Within HSE06, ScGaAl2N4 in Cmmm is found to have a calculated direct band gap of 3.585 eV.

V2Ru in I4/mmm, #139 was studied in rMS-RPBEl, where its E_f equals -0.37 eV per atom.

Within r2SCAN, YRh2NiB in P4/mmm, #123 is found to have a volumetric mass density of 8.714 g/cm3, an average nearest-neighbor distance of 2.207 Å, an a of 4.180 Å, a cell parameter along the c axis of 3.973 Å and an average nearest-neighbor distance at the 12-coordinate Y site of 2.907 Å.

Within HSE06, BaHBrCl in Pm, #6 (biaxially strained by -0.5% in the (001) plane) is found to have a calculated E_g of 6.31 eV.

Within HSE06, TiV2Ru in F-43m, #216 (remark: doubtful: it includes the strain energy of another functional's geometry) is found to have an E_f of -0.34 eV per atom.

GaScIn2N4 in Cm, #8 was studied in PBEsol, where its E_f equals -0.41 eV per atom.

Within HSE06, CsBr in P63/mmc, #194 is found to have a calculated direct band gap of 5.394 eV. Measurements on CsBr (Pm-3m) find a band gap of 7.3 eV.

Ti3V3C2N4 in P3m1 was studied in PBEsol, where its elastic modulus C33 equals 563.3 GPa, its elastic modulus C44 equals 219.0 GPa, its Poisson's ratio (Voigt–Reuss–Hill average) equals 0.231, its v_L (polycrystal) equals 10.03 km s⁻¹, its polycrystalline transverse sound velocity equals 5.936 km s⁻¹ and its Debye temperature derived from elastic moduli equals 941.1 K.

Hf2MnFeRu4 in I4/mmm, #139 (using the Ta2MnFeRu4 cell parameters) was studied in r²SCAN+rVV10, where its density of states within about 0.2 eV of the Fermi energy equals 0.522 states/eV per atom, its near-E_F spin polarization equals 63.54 % and its maximum spin magnetic moment on a single atom equals 3.637 μ_B.

Within HSE06+BSE, SrTa2O6 in P4/mmm, #123 is found to have a refractive index at 589 nm including excitonic effects of 2.309.

Within r2SCAN, Pb3CdSe2Te2 in R3m is found to have an atomic volume of 30.3 Å3/atom.

Within HSE06, Ag2InGaSe2Te2 in C2, #5 is found to have an a of 8.886 Å, a b-axis length of 11.96 Å, a cell parameter along the c axis of 6.214 Å, a volumetric mass density of 5.714 g/cm3, an average nearest-neighbor distance of 2.579 Å and a lattice parameter β (conventional cell) of 134.3 degrees.

Within r2SCAN, MnCo in Pmma, #51 (under 8 GPa pressure) (remark: without LO-TO splitting) is found to have a highest Γ-point phonon frequency of 341 cm-1.

Within PET-OMat-S (machine-learned potential), BaSnTe2 in R-3m is found to have an elastic modulus C44 of 28.88 GPa, a Poisson's ratio (Voigt–Reuss–Hill average) of 0.270, a v_L (polycrystal) of 3.217 km s⁻¹, a polycrystalline transverse sound velocity of 1.805 km s⁻¹ and a Debye temperature derived from elastic moduli of 176.5 K.

Mg3Zn3S2Te4 in P1, #1 was studied in r²SCAN+rVV10, where its E_f equals -0.91 eV per atom.

HfTiN in P3m1, #156 was studied in PET-OMat-S (machine-learned potential), where its shear modulus (VRH average) equals 77.65 GPa, its E_VRH equals 200.6 GPa, its elastic modulus C11 equals 319.6 GPa, its elastic modulus C12 equals 78.28 GPa, its elastic modulus C13 equals 82.30 GPa and its elastic modulus C33 equals 320.1 GPa.

Within PBEsol, L10 NiPt is found to have an atomic volume of 12.8 Å3/atom.

LaCuO2 in P63/mmc (+1% biaxial strain in the (0001) plane) was studied in r2SCAN, where its a equals 3.882 Å, its cell parameter along the c axis equals 11.22 Å, its volumetric mass density equals 5.318 g/cm3, its average nearest-neighbor distance equals 1.966 Å, its minimum distance from O to its nearest neighbors equals 1.803 Å and its longest O bond length in the first coordination shell equals 1.803 Å.

Mg2HfZr3In6 in I4mm (at 3 GPa) was studied in r2SCAN, where its (V − V_0)/V_0 equals -3.454 %.

LiInS2 in R-3m was studied in RPA@r²SCAN, where its E_f equals -1.17 eV per atom.

Within PBEsol, Cs2Sr2PBi in P4mm is found to have an average electron effective mass of 0.19 m_e.

Within HSE06, SrZnInSi2 in Imm2 is found to have a frequency of the lowest Γ-point optical mode (negative values denote imaginary frequencies) of 64.92 cm-1.

Within PBEsol, Ge3Sn4 in R3m, #160 is found to have a density of states within about 0.4 eV of the Fermi energy of 0.116 states/eV per atom.

Within PET-OMAD-S (machine-learned potential), ilmenite-type CaSnO3 (biaxially strained by +2% in the (0001) plane) is found to have a strain energy of 9.142 meV/atom and an average in-plane stress (σ_xx + σ_yy)/2 (tensile > 0) of 5.576 GPa.